DFT results

Task: estimate the PET-OMAD-S (machine-learned potential) result for a (001) slab of CdSe (#225) (11.5 Å film).
Answer: specific surface energy 0.28 J m-2

Task: estimate the HSE06+D3(BJ) result for a (0001) slab of Te-I (5.9 Å film).
Answer: calculated E$_{g}$^dir 1.454 eV
Experimentally, bulk Te (P3121) has a band gap of 0.33 eV (0 K).

Task: estimate the DFT-PBE result for the point defect Cl$_\text{Se}$ (site 2 of 4) in PtPd$_{3}$Te$_{4}$Se$_{4}$ (#156) (1 in 12).
Answer: substitution energy -0.15 eV

Q: What does DFT (LDA) give for ordered TiS$_{0.5}$Se$_{1.5}$ (#156)?
A: The density of states N(E) averaged over approximately E$_{F}$ ± 0.4 eV is 0.317 states/eV per atom.

Q: What does r²SCAN+D4 give for a (100) slab of InAl$_{2}$Sb$_{3}$ (#119) (8.9 Å film)?
A: The electron affinity is 3.98 eV.

Q: What does r²SCAN+D3(BJ) give for W4Se7Te (Pm)?
A: The formation energy is -0.54 eV atom⁻¹.

Q: What does DFT-PBE give for the point defect V$_\text{Zn}^{0}$ (site 1 of 2) in MgZn$_{2}$O$_{3}$ (#186) (36-atom cell) (remark: doubtful: the moment doesn't fit the electron count, so bands are partly filled on this k-mesh)?
A: The total magnetization of the cell is 1.867 Bohr magnetons and the maximum local spin moment is 0.233 Bohr magnetons.

Q: What does DFT (LDA) give for a 2D sheet of Sn$_{2}$SiGeSe$_{2}$S$_{6}$ (remark: doubtful: it includes the strain energy of another functional's geometry)?
A: The alloy formation energy referenced to the corresponding Sn$_{2}$SiGeSe$_{8}$ and Sn$_{2}$SiGeS$_{8}$ sheets is 0.390 meV per atom.

Q: What does DFT-r2SCAN give for InAlO$_{3}$ (#155)?
A: The B$_{0}$ is 213 GPa.

Task: estimate the mBJ result for NaLaHf$_{2}$O$_{6}$ (#44).
Answer: calculated E$_{gap}$ 4.49 eV

Q: What does SevenNet-0 (machine-learned potential) give for Zn2SSe (R3m)?
A: The average volume per atom is 21.9 Å3/atom.

Task: estimate the DFT-PBE result for the point defect Ti$_\text{Hf}^{0}$ in HfTiN (#65) (24-atom cell).
Answer: density of states N(E) averaged over approximately E$_{F}$ ± 0.4 eV 0.506 states/eV per atom